According to HSE06 on r2SCAN geometries, a Ga atom (bonded to 5 O; 3.28 Å from the defect) at an O vacancy with one H 2.9 Å away (charge -1; as H on metal; the missing O was bonded to 3 Ga; the metals nearest to the vacant site are Ga at 1.5 Å, Ga at 1.6 Å, Ga at 2.1 Å, Ga at 3.1 Å and Ga at 3.5 Å) in gallium zinc oxide (amorphous, 5 Ga per 1 Zn) (remark: such values missed their lab check; a learned potential made the glass; metals trap two of the electrons) has a ⁷¹Ga quadrupole coupling C_Q (eQV_zz/h) of 22.1 MHz.